DFT results

crystal  symmetry  case  functional  result
tetragonal Sr2La4Sn3O2(101)  I4/mmm, tetragonal  14.5 Å film  r2SCAN meta-GGA  work function 2.51 eV
hexagonal Ti3Co2Al3  P-62m, hexagonal  -  DFT (PBEsol)  density of states within about 0.4 eV of the Fermi level 0.628 states/eV per atom
orthorhombic LaPdSn2(100)  Cmcm, orthorhombic  6.7 Å film  DFT (PBEsol)  work function 3.84 eV
In2AlSb3  Imm2  -  DFT (PBEsol)  volume 32.6 Å³ per atom